DFT results

| Crystal | Symmetry | System | Method | Result |
|---|---|---|---|---|
| monoclinic OsAsTe | P21/c | temperature: 300 | r2SCAN | lattice thermal conductivity along the most conductive direction at 300 K (BTE, r2SCAN) 26.97 W/m-K; κL (avg., isotopically pure, 300 K, r2SCAN-BTE) 26.89 W/m-K; 4-phonon to total scattering rate ratio for heat-carrying modes (phonon BTE, r2SCAN, 300 K) 3 %; thermal-conductivity-weighted median phonon mean free path at 300 K from r2SCAN BTE calculations 90.6 nm |
| tetragonal lanthanum ruthenium germanide LaRu2Ge2 | I4/mmm | - | r2SCAN | ρ(300 K) 19.4 uOhm cm |
| tetragonal intermetallic RbGa3 | I-4m2 | - | r2SCAN | enthalpy of formation -0.23 eV per atom |
| orthorhombic ordered Cs0.5Na0.5As | C2221 | - | r2SCAN+rVV10 | total magnetic moment per atom 0.00 μB per atom |